Simulation summary

r²SCAN gives the (110) facet of C8 Sc3 V7 [I4/m] a surface energy σ of 2.16 J m-2.